Computed values

r2SCAN-L gives I(Se) (site 1 of 4) in Sn2TiS2Se4 (Cm) (substituted fraction x = 1/12) a computed HOMO-LUMO energy gap ΔEHL of 0.000 eV.